Simulation summary

gaseous [(ZnCl2)2]⁺ (doublet, cation of: zinc dichloride dimer) was studied in ωB97X-D3(BJ), where its least positive Hirshfeld charge on one Zn atom equals 0.53 e, its most positive Hirshfeld charge on one Zn atom equals 0.57 e, its least positive Hirshfeld charge on one Cl atom equals -0.24 e, its most positive Hirshfeld charge on one Cl atom equals 0.34 e, its lowest Hirshfeld spin population on one Zn atom equals 0.00 and its highest Hirshfeld spin population on one Zn atom equals 0.02. Within r²SCAN + Boltzmann transport with a constant mean free path, AlC₃Ta₄ MAX phase (r2SCAN-relaxed structure) (remark: this method missed its lab check) is found to have an ordinary weak-field Hall coefficient at 295 K (negative if electron-like) (field along a) of -9.34 ×10⁻¹⁰ m³/C, an ordinary weak-field Hall coefficient at 295 K (negative if electron-like) (field along c) of 0.030 ×10⁻¹⁰ m³/C and an ordinary weak-field Hall coefficient at 295 K (negative if electron-like) (averaged over directions) of -6.21 ×10⁻¹⁰ m³/C. H* + RuCl4* → HCl* + RuCl3* on Al-terminated RuAl(100) was studied in harmonic transition-state theory on rev-vdW-DF2 (remark: this method missed its lab check on barriers; a bond is so stretched that an adsorbate may be little more than its pieces; only an estimate, as no saddle converged), where its log10 of the backward rate constant in s⁻¹ (300 °C, per site at unit coverages) equals 3.0. Within RPBE, oxygen vacancy near the a-HfO₂/a-InGa₃Zn₂O₈ interface (0.7 Å into the amorphous InGa3Zn2O8 from interface 1, total charge 0, reaction: the O vacancy + H2 → 2 H on its cations) (remark: one path at one site in one model; an end point may not be fully relaxed; not checked against measurements) is found to have an energy of the initial state relative to the neutral site alone and H2 in the gas of 0.75 eV. One Kr atom in amorphous HfO₂ network (min.-energy site, 1 cell, d(center–nearest atom) = 2.45 Å in pristine glass, min. contact d(Kr···O) = 2.68 Å) was studied in rev-vdW-DF2 on r²SCAN+rVV10 geometries (remark: not checked against measurements; a learned potential made the glass), where its solution energy (from the free gas, negative if bound) equals 1.41 eV. Within r²SCAN-D4//ωB97X-D3(BJ), the gas-phase dissociation GaBr3(thf) → GaBr2(thf) + Br (thf: tetrahydrofuran) (remark: not checked against measurements) is found to have a bond dissociation energy at 0 K of 3.81 eV. Within r²SCAN+rVV10, TaCl5 adsorbed on a full inhibitor layer of (dimethylamino)trimethylsilane (bound by SiMe3(NMe2) + H* → SiC3H9* + C2H7N; 0.7 per nm²) on methyl-terminated amorphous SiO₂ with residual OH (2.8 Si-CH₃ and 1.4 OH per nm²), a model of SiOCH (in-plane cell area 1.45 nm²) (remark: one patch of a glass that a learned potential made; the slab may have a lower form) is found to have a shortest distance from the molecule's Cl to the surface's H of 2.76 Å, a height of the precursor's Ta above the undisturbed layer's top heavy atom of -0.5 Å and a net Bader charge of the adsorbed molecule of 0.01 e. Within RPBE, CrB-type nickel monoboride (remark: not checked against measurements) is found to have a product ρλ of resistivity and mean free path (constant mean free path, along a) of 14.9 ×10⁻¹⁶ Ω m², a product ρλ of resistivity and mean free path (constant mean free path, along b) of 11.2 ×10⁻¹⁶ Ω m², a product ρλ of resistivity and mean free path (constant mean free path, along c) of 9.15 ×10⁻¹⁶ Ω m² and a product ρλ of resistivity and mean free path (constant mean free path, averaged over directions) of 11.3 ×10⁻¹⁶ Ω m².